Computed values

We ran HSE06-D3(BJ)//r²SCAN+rVV10 on the etch step (*Si)3Si• + HBr(g) → (*Si)3SiBr + H(g) (the dangling bond taking Br from HBr) on Si(111) surface with each topmost Si atom bonded to one H atom (1.15 nm² surface cell) (remark: not checked against measurements) and found that its adsorption energy E_ads before reaction (negative = exothermic) is -0.31 eV, its energy of reaction for infinitely separated reactants and products is 0.11 eV, its adsorbed product complex energy with respect to the isolated reactants is 0.11 eV and its desorption energy of the gas-phase product is 0.00 eV. When the band of the skeletal bend at C bonded to three C and Hf (mixed with the C-C stretch of CH3 bonded to C; 4 modes per cell) at the reacting site after the step O-H* + Hf(MeCp)2Me(OMe) → O-Hf(MeCp)2(OMe)* + CH4 on Q³ α-cristobalite SiO2(101) surface (4.9 SiOH nm⁻²) (cell area 1.6 nm²) is calculated with r²SCAN+rVV10 (remark: such values missed their lab check in r2SCAN+rVV10; the product may have lower forms), the intensity-weighted average harmonic wavenumber is 635 cm⁻¹ and the harmonic band position after H → D exchange is 567 cm⁻¹. When an N atom (in C12H29N3Ta; bonded to C and Ta) of reacted Ta(NtBu)(NEt2)3 (split into C12H29N3Ta (on Si and Ti) and C4H10N (on Si and Ti)) on clean (001) face of TiSi2 in the C54 structure (adsorbed at an areal density of 0.64/nm²) is calculated with PBEsol ΔSCF on r²SCAN+rVV10 geometries (remark: not checked against measurements; the thin slab distorts; the surface is metastable, as it has a lower form; other products may be lower), the core-level N 1s binding-energy shift (relative to N bonded to C and Ta in gaseous Ta(NtBu)(NEt2)3, after adding the adsorbate-free surface's work function) is -1.12 eV. When N on O's site with added H near the interface of amorphous HfO2 on amorphous InGa3Zn2O8 (6.4 Å into the amorphous InGa3Zn2O8 from interface 1) is calculated with HSE06 (remark: one site in one model; includes a wider rearrangement of the stack; its depth differs with its charge; not checked against measurements), the binding energy relative to interstitial H 4.9 Å into amorphous InGa3Zn2O8, bound positive, Fermi level at the amorphous InGa3Zn2O8 valence band edge is -0.22 eV. We ran r²SCAN+rVV10 on a free-standing (110) film of 8 cation layers cut from monoclinic (P21/c) HfO2 (with 3 × (O replaced by NH) on each face per 38 Å² cell) (remark: not checked against measurements) and found that its interlayer spacing between cation layers 1 and 2 (numbered from the surface, averaged over both faces) is 1.369 Å, its interlayer spacing between cation layers 2 and 3 (numbered from the surface, averaged over both faces) is 2.131 Å, its interlayer spacing between cation layers 3 and 4 (numbered from the surface, averaged over both faces) is 1.492 Å and its interlayer spacing between cation layers 4 and 5 (numbered from the surface, averaged over both faces) is 2.115 Å. We ran GGA-PBEsol on MnP-type PdGe (space group Pnma) (r2SCAN structure, axes b < a < c) and found that its ballistic-limit conductance per cross-sectional area, current crossing the (001) plane is 0.401 ×10¹⁵ S/m², its ballistic-limit conductance per cross-sectional area, current crossing the (100) plane is 0.514 ×10¹⁵ S/m², its ballistic-limit conductance per cross-sectional area, current crossing the (010) plane is 0.493 ×10¹⁵ S/m², its ballistic-limit conductance per cross-sectional area, current crossing the (110) plane is 0.522 ×10¹⁵ S/m², its ballistic-limit conductance per cross-sectional area, current crossing the (101) plane is 0.498 ×10¹⁵ S/m² and its ballistic-limit conductance per cross-sectional area, current crossing the (011) plane is 0.484 ×10¹⁵ S/m². When a Zn atom (bonded to 4 O; 3.61 Å from the defect) at an O vacancy (charge +2; the missing O was bonded to 1 In and 2 Ga; nearest metals Ga at 1.6 Å, Ga at 2.1 Å, In at 2.3 Å, In at 3.3 Å and Zn at 3.6 Å) in amorphous InGaZnO4 generated with a cooling rate of 270 K/ps is calculated with r²SCAN (remark: such values missed their lab check; a learned potential made the glass; includes a lasting rearrangement of the glass), the C_Q(⁶⁷Zn) is 20.3 MHz and the asymmetry parameter η of the electric field gradient tensor is 0.32. When the reaction Mo(CO)6 → Mo(CO)5* + CO* at a full inhibitor layer of trichloro(propyl)silane (bound by Si(nPr)Cl3 → SiC3H7* + 3 Cl*; 1.3 per nm²), less one molecule per cell, on bare W(110) slab (at a gas pressure of 10 Pa, in a 1.48 nm² simulation cell) is calculated with transition-state theory on optB88-vdW//r²SCAN+rVV10 (remark: not checked against measurements; from a constrained structure, not a true saddle; with estimated vibrations), the log k_b (base 10, backward reaction, s⁻¹) at 250 °C is 12.6 and the log10 γ (γ = reaction probability per collision) at 250 °C is 0.0. We ran RPBE on rescaled r²SCAN geometries on a freestanding (110) thin film (t = 0.68 nm) of WSi2 (tungsten disilicide) (space group No. 139) (slab of 3 atomic layers, ordered Cl adlayer (5.6 atoms/nm²) on the top surface) (remark: this method missed its lab check on elements' work functions) and found that its mean work function φ (upper and lower surfaces) is 4.99 eV. When the reaction N-H* + HfCl4 → N-HfCl3* + HCl at a full inhibitor layer of acetic acid (bound by AcOH + NH2* → C2H3O2* + NH3; 4.3 per nm²) on a-Si3N4 with 4.3 NH2/nm² and 4.3 NH/nm² (at a gas pressure of 10 Pa, in a 1.16 nm² simulation cell) is calculated with transition-state theory on r²SCAN+rVV10 (remark: not checked against measurements; its edge-sharing tetrahedra may be unusually reactive; one patch of a glass that a learned potential made; the slab has a lower form; with estimated vibrations), the Arrhenius activation energy at 250 °C, relative to the adsorbed state is 2.14 eV, the log10 of the prefactor of the reaction from the adsorbed state in s⁻¹ at 250 °C is 13.1, the log10 of the surface reaction rate constant relative to the adsorbed state, k in s⁻¹, T = 250 °C is -7.5 and the log10 γ (γ = reaction probability per collision) at 250 °C is -8.1. We ran a collision-limit estimate on CCSD(T)//PBE0-D3(BJ) on the gas-phase reaction Se(NEt2)2 → Se(NEt2) + NEt2 (remark: not checked against measurements) and found that its log₁₀ of the upper-bound high-pressure-limit rate coefficient in s⁻¹ at 200 °C is 0.7, its log₁₀ of the upper-bound high-pressure-limit rate coefficient in s⁻¹ at 300 °C is 4.1 and its log₁₀ of the upper-bound high-pressure-limit rate coefficient in s⁻¹ at 400 °C is 6.5. We ran HSE06 on the copper–vacancy complex (CuGa–VAs) in ZB gallium arsenide (lowest-energy configuration for each charge state) and found that its (+1/-1) level relative to the valence band maximum is 0.56 eV, its shift per unit pressure of the (+1/-1) defect level measured from the valence band edge, E_T − E_V is -90 meV/GPa and its shift per unit pressure of the (+1/-1) trap depth measured from the conduction band edge, E_C − E_T is 207 meV/GPa.